DFT results

r2SCAN ΔSCF on r2SCAN+rVV10 geometries run on hydroxylated (1̄11) face of monoclinic-phase HfO₂ bearing 2.3 terminal and 2.3 bridging OH groups per square nanometer, C atom (in C10H14IrO4; bonded to O and 2 C; one of 4 alike) of the adsorbed product of the step O-H* + Ir(acac)3 → O-Ir(acac)2* + Hacac, θ = 0.76 nm⁻² (remark: its lab check passed, but had no case like this; the product may have lower forms; less sure, as electrons probably drifted into a level that the hole pulls down) finished: C 1s binding energy (referenced to the vacuum level of the adsorbate-free surface, calibrated to one measured line) = 291.63 eV
HSE06 ΔSCF on r2SCAN+rVV10 geometries run on (101)-oriented α-cristobalite SiO₂ with surface concentrations of 2.4 × 10¹⁴ OSi(CH3)3/cm² and 2.4 × 10¹⁴ OH/cm², C atom (in a molecule with no bond to the surface; bonded to 2 O and C) of intact adsorbed CF3COOH, θ = 0.61 nm⁻² (remark: its lab check passed, but had no case like this; one of several forms of this termination; at best metastable, as a reacted form is lower; less sure, as electrons probably drifted into a level that the hole pulls down) finished: C 1s binding energy (referenced to the vacuum level of the adsorbate-free surface, calibrated to one measured line) = 295.22 eV